DFT results

Sb3SiSe6 (space group R3); DFT (r2SCAN); largest atom-resolved magnetic moment: 0.21 μB; magnetization: 0.00 T; E(lowest non-FM order) − E(FM): -21 meV per magnetic atom
ScZrTcRu (space group F-43m); DFT (r2SCAN) (remark: the magnetic order is undecided); largest atom-resolved magnetic moment: 0.20 μB; magnetization: 0.05 T; absolute spin polarisation at the Fermi level: 17 %; E(lowest non-FM order) − E(FM): 2 meV per magnetic atom
Co5Si2B (space group I4/mcm); DFT (r2SCAN); largest atom-resolved magnetic moment: 1.44 μB; magnetization: 0.76 T; absolute spin polarisation at the Fermi level: 35 %
rhombohedral BiGdO3 (space group R-3, No. 148); DFT (r2SCAN); largest atom-resolved magnetic moment: 6.85 μB; magnetization: 0.00 T; E(lowest non-FM order) − E(FM): -3 meV per magnetic atom
orthorhombic VNiTe2 (space group Pmna, No. 53); DFT (r2SCAN); largest atom-resolved magnetic moment: 1.77 μB; magnetization: 0.00 T; absolute spin polarisation at the Fermi level: 0.00 %; E(lowest non-FM order) − E(FM): -47 meV per magnetic atom
monoclinic Ni2Te3O8 (space group C2/c, No. 15); r2SCAN+U; largest atom-resolved magnetic moment: 1.70 μB; magnetization: 0.00 T; E(lowest non-FM order) − E(FM): -8 meV per magnetic atom
orthorhombic MnSmCsSe3 (space group Cmcm, No. 63); r2SCAN+rVV10 (remark: 4f moments left out); largest atom-resolved magnetic moment: 4.14 μB; magnetization: 0.00 T; E(lowest non-FM order) − E(FM): -63 meV per magnetic atom
trigonal MnCeTeO6 (space group P-31c, No. 163); r2SCAN+U; largest atom-resolved magnetic moment: 4.08 μB; magnetization: 0.49 T; E(lowest non-FM order) − E(FM): 12 meV per magnetic atom